Computed values

[r²SCAN+rVV10] AgAsSe3 in Pbca: theoretical lowest direct bandgap = 0.70 eV
[r2SCAN] SrCaAgF5 in Pnma: magnetic moment per atom = 0.00 Bohr magnetons per atom
[r2SCAN] Zn3MnFe8S16 in P-42_1c: K_0 = 41 GPa
[r2SCAN] Co7H in R-3m: shear modulus = 98 GPa, Young's modulus of elasticity = 253 GPa
[HSE06] Li22Cu4O13 in C2/m: theoretical band-gap energy = 3.22 eV
[PBEsol+DMFT at 600 K with a fixed double counting, paramagnetic] MoMnC in P2_1/c, double counting: fixed, bands: pbesol, kelvin: 600: E_g (DMFT, paramagnetic) = 0.0 eV, largest long-lived local moment of the paramagnet along a single axis from dynamical mean-field theory = 2.23 μB, max. local √⟨m_z²⟩ (DMFT) = 2.84 μB
[r2SCAN] MnFe2Ir in P4/mmm: largest atom-resolved magnetic moment = 3.66 μB, J_s = 0.42 T, absolute DOS spin polarization at E_F = 66 %, energy change from FM to the most stable non-FM ordering = -198.4 meV per magnetic atom
[r2SCAN] NiBe3 in Pm-3m: shear modulus = 74 GPa, Young's modulus of elasticity = 191 GPa
[r²SCAN+rVV10] InGa3S6 in P-31m: ρ_calc = 4.35 g/cm3, energy above the convex hull of competing phases = 186 meV atom⁻¹, atomization energy per atom = 3.64 eV/atom, electronic DOS g(E_F) = 0.06 per eV per atom
[r2SCAN] Y2Mg4C3Se in R-3m: ΔE_f = -0.26 eV/atom
[r²SCAN+rVV10] HfMoO5 in P21/c, no spin: ΔE_f = -2.78 eV/atom
[HSE06] SrLa2MnO6 in P2_1/m: magnetic moment per atom = 0.00 Bohr magnetons per atom
[r2SCAN] Ti2SiC in P6_3/mmc: ρ_calc = 4.39 g/cm3, energy above the convex hull of competing phases = 34 meV atom⁻¹, atomization energy per atom = 6.27 eV/atom, electronic DOS g(E_F) = 0.36 per eV per atom
[r2SCAN] Zr3Re3Si2B(10-11) surface in P-62m: E_surf = 2.63 J m⁻²
[r²SCAN+rVV10] Ag2CuSeO4 in P-1: volume = 13.5 Å³/atom
[r2SCAN] CaMnBeP2 in P2_1/m: stabilisation energy of spiral magnetic order with respect to the lowest-energy collinear order = 6.6 meV per magnetic atom, real-space periodicity of the spiral magnetic order = 17 angstrom, departure from collinearity between the closest mutually rotated neighbouring moments in the spiral = 41 deg, spin rotation per unit length along the spiral propagation direction = 212 ° per nm